{"formula": "hexagonal MoC (10-10) contact on orthorhombic BiInO3 (010)", "xc": "r2SCAN+rVV10 with HSE06 band edges", "remark": "this method failed a lab check: a barrier's change between two metals on one substrate", "barrier height ΦBp [eV]": 2.20}
{"formula": "a-Al2O3 covered by crystalline Ru3Al, with 7 interfacial O atoms per nm²", "xc": "r2SCAN with HSE06 band edges", "remark": "a learned potential made the glass; doubtful", "barrier height ΦBp [eV]": 3.341}
{"formula": "largely disordered MgNi on amorphous ZrO2 with 2 O/nm² between them", "xc": "r2SCAN with HSE06 band edges", "remark": "a learned potential made the glass; doubtful", "barrier height ΦBp [eV]": 4.132}
{"formula": "a-ZrO2 covered by crystalline W3Hf, with 7 interfacial O atoms per nm²", "xc": "r2SCAN with HSE06 band edges", "remark": "a learned potential made the glass; doubtful", "barrier height ΦBp [eV]": 3.854}